Calculated properties

r²SCAN predicts that F interstitial defect in a low-density amorphous InGaZnO4 network (4.75 g cm⁻³) (net charge -1, twofold-coordinated fluoride, Ga–F = 2.06 Å, In–F = 2.18 Å) (remark: a learned potential made the glass) has a harmonic wavenumber of the highest localised defect vibration (host immobilised) of 339 cm-1 and a Bader charge of that F of -0.80 e.